Simulation summary

chloromagnesite (MgCl2), applied [1-100]–[11-20] shear of +3.6%
functional: HSE06+BSE
binding energy of the lowest direct exciton: 0.639 eV
energy of the lowest bright exciton: 6.389 eV
refractive index at 589 nm with excitons: 1.828
experiment: unstrained MgCl2 (R-3m): refractive index = 1.675 (at 589 nm)

Cs2GeF2Cl4 (space group I4/mmm, No. 139), (001)-plane biaxial strain: +1%
functional: HSE06+BSE
binding energy of the lowest direct exciton: 1.822 eV
energy of the lowest bright exciton: 3.490 eV
refractive index at 589 nm with excitons: 1.732